rev-vdW-DF2 gives HCHO(ads) on hex. MoSi2(10-11) (Si-term.) (remark: this method missed its lab check on binding energies) a harmonic free energy of adsorption at 10 Pa (200 °C) of -0.59 eV, a harmonic free energy of adsorption at 10 Pa (300 °C) of -0.33 eV and a harmonic free energy of adsorption at 10 Pa (400 °C) of -0.07 eV. optB88-vdW//rev-vdW-DF2 gives CH2CHI adsorbed on the Ir (111) facet (remark: the same calculation in rev-vdW-DF2 missed its lab check on binding energies; some starts fell apart, so it may be short-lived) a harmonic free energy of adsorption at 10 Pa (200 °C) of -0.43 eV, a harmonic free energy of adsorption at 10 Pa (300 °C) of -0.15 eV and a harmonic free energy of adsorption at 10 Pa (400 °C) of 0.13 eV. optB88-vdW//rev-vdW-DF2 gives CH3NCH2 adsorbed on the Mo (110) facet (remark: the same calculation in rev-vdW-DF2 missed its lab check on binding energies) a harmonic free energy of adsorption at 10 Pa (200 °C) of -1.28 eV, a harmonic free energy of adsorption at 10 Pa (300 °C) of -1.00 eV and a harmonic free energy of adsorption at 10 Pa (400 °C) of -0.73 eV. rev-vdW-DF2 gives C2H2 adsorbed on Ru(10-11) (remark: this method missed its lab check on binding energies) a harmonic free energy of adsorption at 10 Pa (200 °C) of -2.19 eV, a harmonic free energy of adsorption at 10 Pa (300 °C) of -1.94 eV and a harmonic free energy of adsorption at 10 Pa (400 °C) of -1.68 eV. r²SCAN+rVV10//rev-vdW-DF2 predicts that CH2CHCHCO adsorbed on Rh(211) (remark: the same calculation in rev-vdW-DF2 missed its lab check on binding energies; the slab's lower magnetic state isn't used) has a harmonic free energy of adsorption at 10 Pa (200 °C) of -2.19 eV, a harmonic free energy of adsorption at 10 Pa (300 °C) of -1.89 eV and a harmonic free energy of adsorption at 10 Pa (400 °C) of -1.59 eV.